When L12 VPd$_{3}$ is calculated with GGA-PBEsol, the N(E) within ~0.4 eV of E$_{F}$ is 1.006 states/eV per atom, the spin polarization near E$_{F}$ is 73.45 % and the maximum spin magnetic moment on a single atom is 1.217 Bohr magnetons.
We ran WC on $\mathrm{Sc_{Ti}}$ in TiFe$_{4}$Au [#216] (sublattice concentration 1/4) (remark: doubtful) and found that its N(E) within ~0.4 eV of E$_{F}$ is 0.968 states/eV per atom, its spin polarization near E$_{F}$ is -35.01 %, its M$_{tot}$ per cell is 31 Bohr magnetons and its maximum spin magnetic moment on a single atom is 2.092 Bohr magnetons.
When Ta2Pd9Zn [P4/mmm] is calculated with r²SCAN, the N(E) within ~0.4 eV of E$_{F}$ is 0.418 states/eV per atom.
We ran HSE on Cl substituting for S (site 2 of 2) in Sc6Se2S3 [C2/m] (1 in 9) and found that its N(E) within ~0.4 eV of E$_{F}$ is 0.438 states/eV per atom.
We ran SOGGA on Lu5Sn3O [Fmmm] and found that its N(E) within ~0.4 eV of E$_{F}$ is 0.580 states/eV per atom.
We ran HSE on $\mathrm{V_{Si}}^{0}$ (site 2 of 5) in Sn$_{2}$Si$_{5}$C$_{4}$Ge$_{3}$ [#1] (28-atom host supercell) and found that its N(E) within ~0.4 eV of E$_{F}$ is 0.089 states/eV per atom.
We ran HSEsol on $\mathrm{In_{Mg}}^{0}$ (13-fold site) in Mg$_{6}$ZnIn$_{2}$ [#189] (27-atom host supercell) and found that its N(E) within ~0.4 eV of E$_{F}$ is 0.343 states/eV per atom.
We ran r²SCAN on $\mathrm{Au_{Ir}}$ in Y$_{4}$RuIr [#15] (sublattice concentration 1/4) and found that its N(E) within ~0.4 eV of E$_{F}$ is 0.821 states/eV per atom.
We ran LDA on Fe$_{6}$CoPt [#123] and found that its N(E) within ~0.4 eV of E$_{F}$ is 0.811 states/eV per atom, its spin polarization near E$_{F}$ is -41.98 % and its maximum spin magnetic moment on a single atom is 2.727 Bohr magnetons.
When $\mathrm{Sn_{Sb}}^{0}$ in La$_{4}$SnSb$_{2}$ [#122] (28-atom host supercell) is calculated with r²SCAN, the N(E) within ~0.4 eV of E$_{F}$ is 0.841 states/eV per atom.
When $\mathrm{V_{Ti}}^{0}$ in TiIr$_{2}$Cu [#123] (32-atom host supercell) is calculated with r²SCAN, the N(E) within ~0.4 eV of E$_{F}$ is 0.819 states/eV per atom.
We ran v2-sregTM on ordered Sc$_{2}$Te$_{0.5}$S$_{0.5}$ [#74] and found that its N(E) within ~0.4 eV of E$_{F}$ is 0.811 states/eV per atom.
We ran OFR2 on $\mathrm{V_{In}}^{0}$ in ordered Hf$_{2}$In$_{0.5}$Ga$_{0.5}$ [#124] (24-atom host supercell) and found that its N(E) within ~0.4 eV of E$_{F}$ is 0.975 states/eV per atom.
When In substituting for Na (site 1 of 2) in C14 Laves phase Na2Ba [P63/mmc] (1 in 24) is calculated with optB88-vdW, the N(E) within ~0.4 eV of E$_{F}$ is 0.779 states/eV per atom.
We ran HSE on Sc$_{2}$BiSe [#166] and found that its N(E) within ~0.4 eV of E$_{F}$ is 0.393 states/eV per atom.
We ran HSE on $\mathrm{Pb_{Pd}}$ (13-fold site) in Pd$_{6}$Sn$_{2}$Te [#189] (sublattice concentration 1/18) and found that its N(E) within ~0.4 eV of E$_{F}$ is 0.345 states/eV per atom.
When $\mathrm{Se_{As}}$ in ordered InP$_{0.5}$As$_{0.5}$ [#123] (sublattice concentration 1/8) is calculated with r2SCAN+SOC, the N(E) within ~0.4 eV of E$_{F}$ is 0.443 states/eV per atom.
When Au substituting for Pt (site 2 of 3) in TaRh6Pt5 [Cmmm] (1 in 15) is calculated with r2SCAN+SOC, the N(E) within ~0.4 eV of E$_{F}$ is 1.066 states/eV per atom.
When $\mathrm{V_{Au}}^{0}$ (8-fold site) in BaAu$_{3}$Si [#12] (30-atom host supercell) is calculated with BEEF-vdW, the N(E) within ~0.4 eV of E$_{F}$ is 0.365 states/eV per atom.
When $\mathrm{Pd_{Hf}}$ in rock-salt HfC [#225] (x_Pd = 12.5%) is calculated with TPSS, the N(E) within ~0.4 eV of E$_{F}$ is 0.159 states/eV per atom.
When $\mathrm{Zn_{Al}}$ in MnAl$_{2}$Si [#194] (sublattice concentration 1/16) is calculated with GGA-PBEsol, the N(E) within ~0.4 eV of E$_{F}$ is 0.491 states/eV per atom.
When $\mathrm{As_{In}}$ in D019 Ti$_{3}$In (x_As = 25%) is calculated with GGA-PBEsol, the N(E) within ~0.4 eV of E$_{F}$ is 1.139 states/eV per atom.
When Ta$_{2}$Nb$_{2}$MoSe$_{10}$ [#160] is calculated with vdW-DF, the N(E) within ~0.4 eV of E$_{F}$ is 0.590 states/eV per atom.
When tetragonal CeFe₂P₂ [No. 139] is calculated with r2SCAN+SOC, the N(E) within ~0.4 eV of E$_{F}$ is 1.055 states/eV per atom.